Simulation summary

crystal & case & method & remark & result \\
\hline
diamond (carbon) & substitutional rhenium atom, charge 0, spin 1/2, about D2d symmetry, nucleus: C with 4 C at 1.51 to 1.56 Å, 2.58 Å from the atom with the most spin, mean of 4 alike & r2SCAN on HSE06 geometries & in a test radical the isotropic part was over 25% off the all-electron value & isotropic ¹³C hyperfine coupling constant 48.5 MHz; b(¹³C) (where A∥ = a + 2b) 3.24 MHz \\
4H-silicon carbide & pair made of a germanium-for-silicon substitution and an aluminum-for-silicon substitution, 4H polytype, charge 0, spin 1/2, on the hexagonal site of Si and the hexagonal site of Si, about C1 symmetry, nucleus: C with 2 Si at 1.84 to 1.85 Å, 1 Ge at 1.95 Å and 1 Al at 1.99 Å, 3.17 Å from the atom with the most spin & PBEsol on HSE06 geometries & probably depends on the cell's size & isotropic ¹³C hyperfine coupling constant 7.32 MHz; b(¹³C) (where A∥ = a + 2b) 9.63 MHz; spin-up minus spin-down electron count in the atom's Voronoi cell 0.096 electrons \\